| Formula | Space group | Functional | Remark | Result | observed |
|---|---|---|---|---|---|
| VTi$_3$Si$_2$Ge$_2$ | Pmmm, #47 | PBE | - | mass density 5.460 g/cm3; ⟨d$_{NN}$⟩ 2.587 Å; lattice parameter a 3.591 Å; lattice constant b 4.466 Å; cell length c 7.509 Å; mean V-site bond distance (CN = 12) 2.780 Å | - |
| LaTe | P63mc | r2SCAN | - | mass density 4.954 g/cm3; ⟨d$_{NN}$⟩ 3.102 Å; lattice parameter a 4.655 Å; cell length c 9.521 Å; minimum pair distance r$_{min}$ around La sites 3.102 Å | LaTe (cubic, Fm-3m): density = 6.68 g/cm³ (theoretical density) |
| LaAu$_2$ | P6/mmm, #191 | PBEsol | - | mass density 12.65 g/cm3; lattice parameter a 4.753 Å; cell length c 3.574 Å | - |
| HfTeSe | P3m1, #156 | rev-vdW-DF2 | - | mass density 7.780 g/cm3; ⟨d$_{NN}$⟩ 2.742 Å; lattice parameter a 3.826 Å; cell length c 6.482 Å; mean Hf-site bond distance (CN = 6) 2.779 Å | - |
| LaLuSc$_2$O$_6$ | P$\bar{3}$m1, #164 | r2SCAN | - | mass density 5.869 g/cm3; ⟨d$_{NN}$⟩ 2.114 Å; lattice parameter a 3.640 Å; cell length c 12.32 Å; mean Lu-site bond distance (CN = 6) 2.297 Å | - |
| GeBi$_2$Se$_2$Te$_2$ | I$\bar{4}$m2, #119 | r2SCAN | - | mass density 6.875 g/cm3; ⟨d$_{NN}$⟩ 2.959 Å; lattice parameter a 6.002 Å; cell length c 12.12 Å; mean Bi-site bond distance (CN = 6) 3.014 Å | - |
| Ba$_2$InPO$_6$ | P4/mmm, #123 | PBEsol | - | mass density 6.582 g/cm3; ⟨d$_{NN}$⟩ 2.042 Å; lattice parameter a 4.054 Å; cell length c 7.926 Å; mean P-site bond distance (CN = 2) 1.566 Å | - |
| TiVO3 | R3c | LDA | not the ground state | mass density 5.117 g/cm3; ⟨d$_{NN}$⟩ 1.949 Å; lattice parameter a 4.876 Å; cell length c 13.88 Å; mean V-site bond distance (CN = 6) 1.975 Å | - |
| CuBeAs | P6$_3$/mmc, #194 | PBE | - | mass density 5.689 g/cm3; ⟨d$_{NN}$⟩ 2.380 Å; lattice parameter a 3.766 Å; cell length c 7.010 Å; mean Cu-site bond distance (CN = 12) 2.793 Å | - |
| YSc$_2$P$_3$ | P4/mmm, #123 | r2SCAN | - | mass density 3.702 g/cm3; ⟨d$_{NN}$⟩ 2.684 Å; lattice parameter a 3.864 Å; cell length c 16.33 Å; mean P-site bond distance (CN = 6) 2.729 Å | - |
| Mo$_2$Co$_3$Ni$_3$ | Pmmm, #47 | PBEsol | - | mass density 10.00 g/cm3; ⟨d$_{NN}$⟩ 2.487 Å; lattice parameter a 3.486 Å; lattice constant b 3.648 Å; cell length c 7.112 Å; mean Mo-site bond distance (CN = 12) 2.520 Å | - |
| CoPd$_3$GeSi$_3$ | Pm, #6 | PBE | - | mass density 7.640 g/cm3; ⟨d$_{NN}$⟩ 2.400 Å; lattice parameter a 5.610 Å; lattice constant b 3.375 Å; cell length c 6.143 Å; ∠(a, c) of the conventional cell 90.48 ° | - |